Calculated properties

| crystal | symmetry | theory | remark | formation energy per atom [eV atom⁻¹] | experiment |
|---|---|---|---|---|---|
| rhombohedral SiP | R-3m, no. 166 | RPA@r2SCAN | - | -0.18 | SiP (Cmc21): formation enthalpy = -61.9 kJ/mol (298 K) |
| tetragonal GaNaTe2 | P-4m2, no. 115 | PBEsol | - | -0.47 | - |
| monoclinic PtSeBr2 | P21/m, no. 11 | LDA | doubtful: it includes the strain energy of another functional's geometry | -0.48 | - |
| rhombohedral GaRuSr2 | R3m, no. 160 | PBEsol | - | -0.17 | - |
| cubic Pb2CsFrF6 | Fm-3m, no. 225 | PBEsol | - | -2.47 | - |
| NaYSSe | R3m | PBEsol | - | -1.80 | - |
| tetragonal In2AsSb | P4/nmm, no. 129 | AM05 | - | 0.01 | - |
| hexagonal Sc2TeSe | P63/mmc, no. 194 | RPA@r2SCAN | - | -1.56 | - |
| RbKCaO2 | I4mm | LDA | - | -1.63 | - |
| monoclinic RuLu2LiO6 | P21/c, no. 14 | SevenNet-l3i5 (machine-learned potential) | - | -2.47 | - |
| GeSiS2Se2 | C2 | PET-OMAD-S (machine-learned potential) | - | -0.41 | - |
| tetragonal Ni4Ti | I4/m, no. 87 | rev-vdW-DF2 | - | -0.32 | - |
| PoAl2S4 | I4/m | PET-MAD-S 1.6 (machine-learned potential) | - | -0.94 | - |
| AlNbO4 | Cmmm | RPA@r2SCAN | - | -2.98 | - |
| tetragonal Ru2HfSi2 | I4/mmm, no. 139 | r2SCAN+rVV10 | - | -0.78 | - |
| Zr3N2 | R-3m | HSE06 | - | -1.54 | - |
| trigonal PtNi2Ba2 | P-3m1, no. 164 | LAK | doubtful: it includes the strain energy of another functional's geometry | -0.27 | - |
| cubic IrRuTaMg | F-43m, no. 216 | LDA | - | -0.53 | - |
| monoclinic TlWOBr4 | C2/m, no. 12 | optB88-vdW | doubtful: it includes the strain energy of another functional's geometry | -1.22 | - |
| orthorhombic Zr2NbC | Cmcm, no. 63 | r2SCAN+SOC | - | -0.25 | - |
| tetragonal GaAg2ZnBa | I4mm, no. 107 | r²SCAN | - | -0.26 | - |
| tetragonal NiTiSi2 | P4/nmm, no. 129 | OFR2 | doubtful: it includes the strain energy of another functional's geometry | -0.58 | - |
| ScAgGa | Imm2 | HSE06 | - | -0.49 | - |
| tetragonal CrMgPb2O6 | I4/m, no. 87 | r²SCAN | - | -1.73 | - |